Simulation summary

Task: estimate the TASK on r²SCAN+rVV10 geometries result for a shorted capacitor of polar (Pca21) Hf0.5Zr0.5O2 (001) between W(110) electrodes (8 cation planes thick, ordered alloy, bcc W strained to fit the film, abrupt single-domain model, polarization counted from cubic fluorite, with Ti in place of all the outermost cations at its top interface) (remark: not checked against measurements; such voltages were far off in lab checks, mostly with the wrong sign).
Answer: built-in potential Vbi (n-type Schottky barrier at the top electrode minus that at the bottom, at D = 0) 0.20 V

Q: What does r²SCAN+rVV10 give for a W atom (in Cl4W; bonded to 4 Cl, and to 4 Cu of the surface) of the adsorbed product of the step WCl5 → WCl4* + Cl* on pristine Cu(111) (adsorbed at a surface density of 1.14 × 10¹⁴ per cm²) (remark: may be in another magnetic state; the product may have lower forms)?
A: The d_min(W–Cl) is 2.37 angstrom, the W-Cl bond length (max) is 2.41 angstrom, the minimum W–Cu bond distance to the substrate is 2.31 angstrom, the distance from W to the farthest surface Cu atom bonded to it is 3.21 angstrom and the vertical distance above the highest heavy atom of the adsorbate-free surface is 2.0 angstrom.

Q: What does PBEsol on r²SCAN+rVV10 geometries give for a free-standing (1̄11) slab of monoclinic (P21/c) ZrO₂ with 6 cation layers (with 2 H2O taken up on each face, doped with 1 La for Zr and 1 interstitial H per 44 Å² cell, dopants in the middle layers) (remark: not checked against measurements; sensitive to the arrangement of H)?
A: The absolute change in vacuum-level offset upon doping is 0.32 eV.

Q: What does HSE06 on r²SCAN geometries give for one impact of a neutral 50 eV Ar atom on rearranged form of amorphous SiO2 with F (incident at 30° from the normal, on a line that passes 1.24 Å from O 2.6 Å below the top and 1.90 Å from Si 4.0 Å below the top, slab at 0 K, at the moment of the greatest force on the projectile) (remark: not checked against measurements; one trajectory, not a mean; a learned potential made the glass)?
A: The potential energy relative to the slab at rest and the projectile at infinity is 7.82 eV.

Q: What does r²SCAN+rVV10 give for lone scandium adatom on suspended monolayer 1H-MoSe₂ with one oxygen dopant replacing an Se atom of the upper face (adsorption from the upper side, relaxed) (remark: this method missed its lab check)?
A: The Δz from the sheet mid-plane (positive upward) is 2.39 angstrom.

Task: estimate the r²SCAN result for an O atom (bonded to 1 In, 1 Ga and 1 Zn; 3.38 Å from the defect) at interstitial H (charge -1; as a hydroxyl; nearest metals Ga at 2.4 Å, Ga at 2.6 Å, Ga at 2.6 Å, Zn at 2.7 Å and Zn at 2.8 Å) in non-crystalline In–Ga–Zn oxide with [In]:[Ga]:[Zn] = 1:1:4 (remark: such values missed their lab check; a learned potential made the glass; it may ionize in a larger cell; metals trap two of the electrons, and in HSE06 such forms are almost never as stable as charge +1; includes a lasting rearrangement of the glass).
Answer: ¹⁷O quadrupole coupling constant (C_Q) 5.37 MHz and ηQ 0.42

Q: What does HISS give for a Hᵢ center in c-BN (total spin moment of 1 μB in the 0 charge state and 0 μB in the -1 charge state, with a metastable structure in the -1 charge state) (remark: such values missed their lab check)?
A: The Franck-Condon photoionization energy for electron release from charge -1 is 2.24 eV and the Eem for hole capture at q = -1 (vertical, if radiative) is 4.42 eV.

Q: What does B2GP-PLYP-D3(BJ)//ωB97X-D3(BJ) give for the gas-phase dissociative ionization e⁻ + LaCl2(OtBu) → LaCl2⁺ + OtBu + 2 e⁻ (remark: not checked against measurements)?
A: The thermochemical threshold at 0 K is 11.07 eV.

Q: What does r²SCAN give for an O atom (bonded to 2 In, 1 Ga and 1 Zn; 3.73 Å from the defect) at interstitial H (charge +1; as a hydroxyl; nearest metals Ga at 2.3 Å, In at 2.6 Å, In at 2.7 Å, In at 2.9 Å and In at 2.9 Å) in non-crystalline In–Ga–Zn oxide with [In]:[Ga]:[Zn] = 2:3:1 (remark: not checked against measurements; a learned potential made the glass; without the cell's charged background, about 0.2 eV higher per unit of positive charge; with the core hole its sign may differ)?
A: The O 1s binding energy shift without final-state effects, relative to the O average in the defect-free film is -0.08 eV and the initial-state contribution to the O 1s binding energy shift, referenced to the same atom with no defect present is 0.09 eV.

Task: estimate the r²SCAN result for an O atom (bonded to 3 In and 1 Ga; 3.60 Å from the defect) at an O vacancy holding one H (charge -1; as H on metal; the missing O was bonded to 3 Ga; nearest metals Ga at 1.9 Å, Ga at 2.2 Å, Ga at 2.5 Å, Ga at 2.5 Å and Ga at 2.9 Å) in amorphous In-Ga oxide (In:Ga = 1:2) (remark: such values missed their lab check; a learned potential made the glass; metals trap two of the electrons, and in HSE06 such forms are almost never as stable as charge +1; includes a lasting rearrangement of the glass).
Answer: ¹⁷O quadrupole coupling constant (C_Q) 2.86 MHz and ηQ 0.72

Task: estimate the r²SCAN+rVV10//rev-vdW-DF2 result for CH₃CH(CH₂)CH₃-precovered (3.6 nm⁻²), Al-terminated Al₃Ta(110) with adsorbed TaBr₅ (surface cell area 1.4 nm²) (remark: the same calculation in rev-vdW-DF2 missed its lab check on clean surfaces).
Answer: adsorption energy, with more negative values meaning stronger binding -0.57 eV

Q: What does PBEsol (partly with r²SCAN force constants) + T-matrix and Boltzmann transport give for a Li_C center in 4H-SiC (4H polytype, Li displaced from the quasi-cubic C site into a vacancy-interstitial-like configuration, q = +1, defect density 1e20 cm^-3, without phonon-carrier scattering) (remark: the same calculation in r2SCAN missed its lab check on dopants that give free carriers; the defect's scattering is probably a little low; from a small supercell, whose images affect the defect strongly; sensitive to a small gap between the defect's levels)?
A: The mode-averaged phonon-defect scattering rate at ν = 2 THz is 2.1 ns⁻¹, the mode-averaged phonon-defect scattering rate at ν = 3 THz is 17 ns⁻¹, the mode-averaged phonon-defect scattering rate at ν = 4 THz is 120 ns⁻¹, the mode-averaged phonon-defect scattering rate at ν = 6 THz is 240 ns⁻¹, the mode-averaged phonon-defect scattering rate at ν = 8 THz is 170 ns⁻¹ and the mode-averaged phonon-defect scattering rate at ν = 12 THz is 160 ns⁻¹.

Task: estimate the DD-PBE0 on HSE06 geometries result for a Cr_La center in hexagonal La₂O₃ (charge -2, spin 5/2, about C1 symmetry, nucleus: La with 7 O at 2.35 to 2.95 Å, 3.37 Å from the atom with the most spin, mean of 2 alike) (remark: hardly checked against measurements for such a metal; this charge is never the stable one; the ground state is unsure; the isotropic part lacks core polarization).
Answer: isotropic part of the ¹³⁹La hyperfine tensor 2.01 MHz and axial component T of the ¹³⁹La A-tensor (A∥ = a_iso + 2T) 0.74 MHz

Task: estimate the rev-vdW-DF2 result for Co(acac)3 adsorbed on Si-terminated CoSi2(111) precovered with 2.0 N(CH3)2 per nm² (1.49 nm² cell, acac: acetylacetonate).
Answer: longest carbon-carbon bond length in the adsorbate 1.51 angstrom, longest Co-O bond length in the adsorbate 1.90 angstrom and r(C–O) within the adsorbate 1.28 angstrom

Q: What does DD-PBE0 on HSE06 geometries give for Hf_Si–Hf_Si in beta-Si₃N₄ (charge -1, spin 1/2, about C1 symmetry, nucleus: Hf with 5 N at 1.98 to 2.79 Å, part of the defect and with the most spin, mean of 2 alike) (remark: hardly checked against measurements for such a metal; the orbital term is left out, and may be large; the isotropic part lacks core polarization)?
A: The ¹⁷⁷Hf isotropic hyperfine parameter a_iso is 37.4 MHz and the dipolar ¹⁷⁷Hf hyperfine coupling constant T (A∥ = a_iso + 2T) is 16.5 MHz.

Task: estimate the TASK result for a Si dangling bond (backed by two Si and one Ge, a centre of the Pb family) with added S near the interface of SiO2 on Si0.75Ge0.25(001) strained to Si (0.9 Å into the Si0.75Ge0.25 from interface 1) (remark: one site in one model; shallow levels aren't counted; a lower structure may be missing).
Answer: sole stable charge state within the Si₀.₇₅Ge₀.₂₅ band gap -1 e

Q: What does r²SCAN ΔSCF on HSE06 geometries give for a Ga atom (bonded to 3 N at 1.99 to 2.02 Å; 0.0 Å from the defect's centre; 0.6 Å into the GaN from the interface) at a Ga dangling bond (backed by three N) (charge 0; spin moment 1 μB; 0.6 Å into the GaN from the interface) in a stack of SiO2 on GaN(1-100) (remark: atoms' shifts narrowly missed their lab check; one small model of the interface; the mean of any spin-split line)?
A: The Ga 2p binding energy minus its average over interior sites of the GaN without the defect is -0.23 eV.

Q: What does LC-ωPBE-D3(BJ)/SMD//B3LYP-D4 give for the aqueous reaction Si(NH₂)₃-NH₂ + F⁻ (Si–N cleavage, SiN_x cluster model) (explicit solvation by 3 further H2O, 1 mol dm⁻³ etchant, by an associative mechanism) (remark: this method missed its lab check)?
A: The Gibbs free energy change for forming the third intermediate (adduct) from the isolated reactants at 25 °C is 42.1 kJ/mol.

Q: What does HSE06 on r²SCAN geometries give for a Ga atom (bonded to 4 O at 1.81 to 1.87 Å) (the highest in coupling of 3 such) in non-crystalline In–Ga–Zn oxide with [In]:[Ga]:[Zn] = 1:4:1 (quenched sample no. 6, free of defects) (remark: such values missed their lab check; a learned potential made the glass)?
A: The ⁷¹Ga C_Q is -7.6 MHz.

Q: What does HSE give for Hᵢ–Al_Ti in rutile (TiO₂) (charge +1, spin 1/2, about C1 symmetry, nucleus: O with 2 Ti at 1.85 to 2.06 Å and 1 Al at 1.95 Å, 2.68 Å from the atom with the most spin) (remark: the sign means little, as η is near 1)?
A: The ¹⁷O quadrupolar coupling constant CQ is -1.94 MHz and the quadrupolar asymmetry parameter ηQ is 0.97.

Q: What does transition-state theory on RPBE give for a lone Ag ad-atom on Fe(100) (remark: the same calculation in r2SCAN+rVV10 missed its lab check on barriers)?
A: The per-path rate constant for hopping in the lowest-barrier direction at 25 °C is 2.3e+06 s⁻¹, the per-path rate constant for hopping in the lowest-barrier direction at 100 °C is 3.5e+07 s⁻¹, the per-path rate constant for hopping in the lowest-barrier direction at 250 °C is 7.8e+08 s⁻¹ and the per-path rate constant for hopping in the lowest-barrier direction at 400 °C is 4.3e+09 s⁻¹.

Task: estimate the HSE06 on r²SCAN geometries result for an In atom (bonded to 5 O at 2.04 to 2.28 Å) in amorphous In-Ga oxide (In:Ga = 1:5) (defect-free, quenched sample 3) (remark: such values missed their lab check, which had only other elements; a learned potential made the glass; the sign means little, as η is near 1).
Answer: C_Q(¹¹⁵In) -286 MHz

Q: What does r²SCAN give for an O atom (bonded to 1 In and 3 Zn; 3.10 Å from the defect) at an O vacancy (charge +2; the missing O was bonded to 4 Zn; nearest metals Zn at 1.9 Å, Zn at 1.9 Å, Zn at 2.1 Å, Zn at 2.3 Å and Zn at 3.4 Å) in a-In-Zn-O (cation ratio In:Zn = 1:5) (remark: such values missed their lab check; a learned potential made the glass; includes a lasting rearrangement of the glass; the sign means little, as η is near 1)?
A: The ¹⁷O quadrupole coupling constant (C_Q) is 0.57 MHz and the ηQ is 0.93.

Q: What does r²SCAN on r²SCAN+rVV10 geometries give for an O atom (bonded to 3 Pt of the surface) of the adsorbed product of the step OMe* → O* + CH3* (earlier: OMe is adsorbed alone) on pristine Pt(111) (adsorbed at a surface density of 0.94 × 10¹⁴ per cm²) (remark: the program warned about the relaxation's electronic state; the product may have lower forms)?
A: The O Bader charge (ground state) is -0.73 e, the Bader charge on core-ionised O, counting the hole's positive charge is -0.61 e and the ΔN_Bader of the adsorbate (core-hole state minus ground state, overestimates charge transfer) is 0.89.